Computed values

Within hybrid DFT (HSE06), Ta on Ga's site in β-Ga2O3 (C2/m) (charge +1, spin 1/2, on the Ga site with 6 O at a mean 2.00 Å, about Cs symmetry, nucleus: O with 2 Ga at 1.85 to 1.97 Å and 1 Ta at 2.01 Å, 2.01 Å from the atom with the most spin, mean of 2 alike) (remark: sensitive to the k-mesh) is found to have a principal component of A(¹⁷O) with the smallest absolute value of -4.51 MHz, a principal component of A(¹⁷O) with the second-largest magnitude of 7.94 MHz, a principal component of A(¹⁷O) with the largest absolute value of 9.09 MHz and a core-polarization contribution to the ¹⁷O isotropic hyperfine coupling constant of 0.58 MHz.

An O atom (neighbours Ga at 1.83 Å (which has 4 O), Ga at 1.89 Å (4 O), Ga at 1.91 Å (5 O)) in gallium zinc oxide (amorphous, 2 Ga per 1 Zn) (defect-free, quenched sample 7, 1 eV broadening, energy scale calibrated to ZnO's measured peak) was studied in r²SCAN with a full core hole (remark: not checked against measurements; a learned potential made the glass), where its O K-edge XAS peak cross-section (1st of 2 peaks) equals 1.32 Mb and its oxygen K-edge photoabsorption cross section at peak 2 of 2 equals 0.77 Mb.

An O atom (bonded to 2 In and 1 Ga; 3.46 Å from the defect) at interstitial H (charge +1; as a hydroxyl; nearest metals Zn at 2.5 Å, Ga at 2.6 Å, In at 2.6 Å, In at 2.7 Å and In at 2.7 Å) in amorphous indium gallium zinc oxide with an atomic ratio of In:Ga:Zn = 2:3:1 was studied in DFT (r2SCAN) (remark: not checked against measurements; a learned potential made the glass; without the cell's charged background, about 0.2 eV higher per unit of positive charge; with the core hole its sign may differ), where its initial-state ΔBE(O 1s) vs. the O mean in the defect-free film equals 0.11 eV and its initial-state O 1s core-level binding energy shift relative to the same atom in the defect-free structure equals 0.10 eV.

A Ga atom (with a share of the trapped electrons; neighbours O at 1.86, 1.90 and 1.98 Å; nearest metal Zn at 2.44 Å; 3.14 Å from the defect) at an O vacancy holding one H (charge -1; as H on metal; the missing O was bonded to 2 Ga and 1 Zn; nearest metals Zn at 1.7 Å, Ga at 1.9 Å, Zn at 2.5 Å, Zn at 3.0 Å and Ga at 3.1 Å) in amorphous Ga-Zn oxide (Ga:Zn = 1:1) was studied in r²SCAN ΔSCF (remark: not checked against measurements; a learned potential made the glass; metals trap two of the electrons; includes a lasting rearrangement of the glass; without the cell's charged background, about 0.2 eV higher per unit of positive charge), where its core-electron binding energy shift ΔCEBE of Ga 2p from the Ga mean in the defect-free film equals -0.63 eV.